Computed values

Calculations on HgCdP4N8 (C2) with HSE06 yield a calculated electronic band gap of 2.99 eV.